First-principles data

compound & case & theory & remark & ¹¹⁵In C_Q [MHz] & quadrupolar asymmetry parameter ηQ \\
\hline
low-density a-InGaZnO4 model with ρ = 5.24 g·cm⁻³ & In atom (bonded to 5 O; 2.78 Å from the defect) at interstitial H (charge +1; as a hydroxyl; nearest metals Zn at 2.6 Å, Zn at 2.6 Å, In at 2.8 Å, In at 2.9 Å and Ga at 3.2 Å) & DFT-r2SCAN & such values missed their lab check, which had only other elements; a learned potential made the glass & -232 & 0.19 \\